Computed values

At the OFR2 level, orthorhombic Au2CoMn2NNi3 (Fmm2) (remark: doubtful: it includes the strain energy of another functional's geometry) shows a formation energy from the elements of -0.11 eV/atom.
At the r²SCAN level, cubic Au7Pd (Fm-3m) shows a formation energy from the elements of -0.05 eV/atom.
At the r2SCAN+D3(BJ)-ATM level, monoclinic Bi2Sb4Se3Te6 (Cm) (remark: doubtful: it includes the strain energy of another functional's geometry) shows a formation energy from the elements of -0.24 eV/atom.
At the SevenNet-0 (machine-learned potential) level, orthorhombic CoCu2Sc3 (Cmmm) shows a formation energy from the elements of -0.34 eV/atom.
At the PET-OMat-S+D3(BJ) (machine-learned potential) level, monoclinic AuCl4K5 (C2/m) shows a formation energy from the elements of -1.80 eV/atom.
At the AM05 level, tetragonal Co2Ni4Zr (I4/mmm) (remark: doubtful: it includes the strain energy of another functional's geometry) shows a formation energy from the elements of -0.22 eV/atom.
According to r²SCAN, ZrTi5Sn2 (Pmm2) has a formation energy from the elements of -0.30 eV/atom.
According to HSE06, Heusler AlNi2V (remark: doubtful: it includes the strain energy of another functional's geometry) has a formation energy from the elements of -0.40 eV/atom.
According to r2SCAN+SOC, monoclinic LuSi4Y3 (Cm) has a formation energy from the elements of -0.90 eV/atom.
According to r²SCAN, K2OsRuO6 (R-3m) (remark: doubtful) has a formation energy from the elements of -1.40 eV/atom.
According to HSE06, rhombohedral Al4Ir3 (R-3m) (remark: doubtful: it includes the strain energy of another functional's geometry) has a formation energy from the elements of -1.00 eV/atom.
At the AM05 level, ZrRu2SiGe (I4mm) (remark: doubtful: it includes the strain energy of another functional's geometry) shows a formation energy from the elements of -0.65 eV/atom.
According to LDA, trigonal Pt2S2Se4Zr (P3m1) (remark: doubtful: it includes the strain energy of another functional's geometry) has a formation energy from the elements of -0.79 eV/atom.
At the LDA level, monoclinic CaCdI4 (C2/m) (remark: doubtful: it includes the strain energy of another functional's geometry) shows a formation energy from the elements of -1.40 eV/atom.
According to r2SCAN+D3(BJ), monoclinic ordered Mo0.75W0.25Se0.25S1.75 (Cm) has a formation energy from the elements of -1.01 eV/atom.
At the GGA-PBEsol level, rhombohedral BeHg3STe3 (R3m) shows a formation energy from the elements of -0.20 eV/atom.
According to HSE06, Ba2SrO3 (Fddd) (remark: doubtful: it includes the strain energy of another functional's geometry) has a formation energy from the elements of -2.61 eV/atom.
According to MACE-MPA-0 (machine-learned potential), HfTiRh6In4 (Amm2) has a formation energy from the elements of -0.63 eV/atom.
At the PET-OMat-S (machine-learned potential) level, orthorhombic Co6NiTi5 (Immm) shows a formation energy from the elements of -0.38 eV/atom.
According to r²SCAN, CsTaAs2O8 (C2/m) has a formation energy from the elements of -2.04 eV/atom.
At the r²SCAN level, monoclinic K2PdSSe (Cm) shows a formation energy from the elements of -1.07 eV/atom.
At the r2SCAN+SOC level, orthorhombic Ga2NTa4 (Pbam) (remark: doubtful: it includes the strain energy of another functional's geometry) shows a formation energy from the elements of -0.55 eV/atom.
According to HSE06, orthorhombic BiIn2Se4 (Imma) (remark: doubtful: it includes the strain energy of another functional's geometry) has a formation energy from the elements of -0.46 eV/atom.
According to MS1, monoclinic BaCrCuTe3 (P21/m) (remark: doubtful: it includes the strain energy of another functional's geometry) has a formation energy from the elements of -0.80 eV/atom.
At the GGA-PBEsol level, monoclinic PtSSe (Pm) (remark: doubtful: it includes the strain energy of another functional's geometry) shows a formation energy from the elements of -0.41 eV/atom.
At the PET-OMat-S (machine-learned potential) level, tetragonal BaCuGa2Pd (P4/nmm) shows a formation energy from the elements of -0.44 eV/atom.
At the r²SCAN level, monoclinic Cs3GaO6Tl2 (C2/m) shows a formation energy from the elements of -1.25 eV/atom.
At the GGA-PBEsol level, tetragonal Co5Fe3 (I4/mmm) shows a formation energy from the elements of 0.05 eV/atom.
According to r²SCAN, monoclinic Au2Pd8Te (C2/m) has a formation energy from the elements of -0.15 eV/atom.
According to PET-OMat-S (machine-learned potential), hexagonal CrHf6Sn2 (P-62m) has a formation energy from the elements of -0.24 eV/atom.
According to rMS-RPBEl, rhombohedral AgCu (R-3m) (remark: doubtful: it includes the strain energy of another functional's geometry) has a formation energy from the elements of 0.12 eV/atom.
According to r2SCAN+SOC, tetragonal BTaW (P4/mbm) (remark: doubtful: it includes the strain energy of another functional's geometry) has a formation energy from the elements of -0.48 eV/atom.